DFT results

With r2SCAN+rVV10, we obtain for a surface Si atom (bonded to 3 Co and Si, and to Ni of the adsorbate; 0.1 Å above the adsorbate-free surface's top heavy atom) beside intact adsorbed NiCp2 on bare CoSi2(111), ending in a Si-Co-Si trilayer (coverage 0.91 per nm²) (remark: partly dissociated, with a bond stretched by over 18%) a shortest Si–Co bond of 2.23 Å, a longest Si–Co bond of 2.31 Å, a Si–Si bond length of 2.57 Å and a Si–Ni bond length to the adsorbate of 2.30 Å.